rev-vdW-DF2//r²SCAN+rVV10 run on α-cristobalite SiO2(101) with 4.9 single silanols per nm², reaction O-GaMe2* + NH2 → O-GaMe(CH2)* + NH3 (hydrogen abstraction by a radical; following O-H* + GaMe3 → O-GaMe2* + CH4; the grafted Ga is bonded to one O and one OH of the surface), 1.63 nm² cell (remark: not checked against measurements; a lower path may exist; depends by tenths of an eV on whether the radical is hydrogen-bonded; depends on whether the radical takes a hydrogen bond) finished: activation energy from the adsorbed state = 0.49 eV, E(TS) − E(separated reactants) = -0.03 eV, E(TS) − E(adsorbed products) = 0.93 eV, overall barrier Eb (biggest climb from any state to a downstream state, up to and including desorption) = 0.64 eV
HSE06 on r²SCAN geometries run on amorphous InGaZnO4 of low density (5.53 g/cm³), O atom (neighbours Ga at 1.82 Å (which has 3 O), Ga at 1.88 Å (3 O), Zn at 2.01 Å (4 O); 2.4 Å from the defect) at an O vacancy holding one H (charge 0; as H on metal; the missing O was bonded to 1 In and 2 Ga; nearest metals Ga at 1.6 Å, In at 2.1 Å, Ga at 2.4 Å, In at 3.5 Å and Zn at 3.5 Å) (remark: not checked against measurements; a learned potential made the glass; this form is never the stable one in HSE06) finished: Fermi contact coupling A_iso of ¹⁷O = -41.2 MHz, smallest-magnitude principal value of the ¹⁷O hyperfine tensor = -29.9 MHz, intermediate-magnitude ¹⁷O A-tensor principal component = -30.6 MHz, ¹⁷O HFC tensor principal value of greatest magnitude = -63.1 MHz
r²SCAN+rVV10 run on freestanding HfO2 membrane with (111) faces and 4 cation layers, derived from the polar oIII polymorph (Pca2_1), polar axis along c, clean surfaces (remark: not checked against measurements) finished: avg. O bond length (O CN = 2, negative polar face) = 1.98 angstrom, Bader charge averaged over O atoms bound to 2 cations on the face with negative polarization charge = -1.25 e, avg. O bond length (O CN = 3, negative polar face) = 2.13 angstrom, Bader charge averaged over O atoms bound to 3 cations on the face with negative polarization charge = -1.33 e, avg. O bond length (O CN = 4, negative polar face) = 2.19 angstrom, Bader charge averaged over O atoms bound to 4 cations on the face with negative polarization charge = -1.33 e
r²SCAN run on Al substituting for Ti at the coincidence interface of C54 TiSi2(001) with Ta-terminated WC-type TaN(0001), substituting on the most open Ti site, one solute atom per 1.38 nm², matched at 7:19 surface cells, rotated by 4.2°, TaN strained by -1.2% and -1.8%, with a the shortest axis and c the longest (remark: not checked against measurements; an idealized interface, with no sites tried inside the TaN; the host has moments that may be an artifact) finished: bulk-to-segregation-site energy difference for the solute, substitutional in bulk TiSi2 as reference (negative = exothermic segregation) = -1.93 eV
transition-state theory on r²SCAN+rVV10 run on otherwise clean Si(001)-2×1, reaction SiHCl* → SiCl* + H* (decomposition of an adsorbed fragment; the group's H moves to a surface Si atom that is bonded to its site) bridging neighbouring atoms of two dimers in one row (Si and Si), 2.36 nm² cell (remark: this method missed its lab check on barriers; a spin crossing wasn't calculated; a state with two lone dangling bonds may have a lower, spin-polarized form) finished: log10 k (k in s⁻¹) at 400 °C = 7.1, log10 k (k in s⁻¹) at 600 °C = 8.6, log10 k (k in s⁻¹) at 800 °C = 9.5, log10 k (k in s⁻¹) at 1000 °C = 10.1
optB88-vdW//r²SCAN+rVV10 run on a-Si3N4 slab terminated by NH2 (4.3 nm⁻²) and NH (4.3 nm⁻²), reaction [C2H2N3]* + Mo(CO)6 → [C2H2N3]Mo(CO)5* + CO at a full inhibitor layer of 1,2,4-triazole (bound by triazole + NH2* → C2H2N3* + NH3; 3.4 per nm²), less one molecule per cell,, 1.16 nm² of surface per supercell (remark: not checked against measurements; its edge-sharing tetrahedra may be unusually reactive; one patch of a glass that a learned potential made; the slab has a lower form) finished: transition-state energy referenced to the reactants at infinite separation = 0.45 eV, activation barrier from the adsorbed state = 1.33 eV, reaction energy from the separated reactants to the adsorbed products = -0.43 eV, reaction energy from the separated reactants to the separated products = -0.08 eV
r²SCAN+rVV10 run on ferroelectric o-phase (Pca21) Hf0.5Zr0.5O2 (001) layer between two grounded W (110) contacts, 8 cation planes thick, ordered alloy, bcc W strained to fit the film, abrupt single-domain model, polarization counted from cubic fluorite, with Ta in place of all the outermost cations and 1/2 O added for each outermost cation at its top interface, polarized toward the top interface (remark: the same calculation in HSE06 missed its lab check) finished: electron barrier Φe at the interface with negative bound polarization charge = 1.55 eV, electron Schottky barrier height with polarization pointing toward the interface = 1.21 eV, hole Schottky barrier height with polarization pointing away from the interface = 3.06 eV, φBp at the interface where P points from the film into the electrode = 3.40 eV
GGA-PBEsol run on polar orthorhombic (Pca21) ZrO2 with Al on 3.12% of the cation sites, Gd on 3.12% of the cation sites and compensating vacancies on 1.56% of the O sites, stress-free, one quasi-random Zr30AlGdO63 cell (remark: not checked against measurements) finished: a = 5.263 angstrom, lattice constant b = 5.062 angstrom, cell length c = 5.091 angstrom
rev-vdW-DF2 run on cobalt monosilicide(201) surface (P213, No. 198), outer planes as cut: Co/Co/Si/Si at depths of 0.0/0.2/0.3/0.6 Å (remark: not checked against measurements) finished: surface energy = 2.80 J/m^2
RPBE//r²SCAN+rVV10 run on bare bixbyite In2O3(111), reaction In* + TaCl5(g) → [1 Ta in In's place, with 2 Cl adsorbed]* + InCl3(g) at a top In atom (originally bonded to 5 O), 1.78 nm² cell (remark: not checked against measurements) finished: conversion energy ΔE_conv = -3.33 eV
HSE06//r²SCAN+rVV10 run on germanium (100) surface, initially bare with p(2×2) buckled dimers, after adsorption of 1.6 × 10¹⁴ HCl molecules/cm², periodic surface cell, 1.28 nm² in area (remark: r2SCAN+rVV10 missed its lab check on level shifts) finished: E_VBM − E_vac of the slab = -5.69 eV, vacuum-aligned CBM energy of the slab = -4.59 eV
HSE06-D3(BJ)//r²SCAN+rVV10 run on HfF4 (100), reaction Hf(py)2* + 4 F* → Hf vacancy + HfF4(py)2(g) (py = pyridine) at a top Hf atom (originally bonded to 6 F), periodic surface cell, 1.52 nm² in area (remark: not checked against measurements; a state may be metastable) finished: desorption energy of the volatile etch product = 3.89 eV